DFT results

Y₂Sc₂GaN₅ [R-3m, rhombohedral]; DD-RSH-CAM; computed largest gap near EF 1.407 eV; computed E_LUMO − E_HOMO 1.407 eV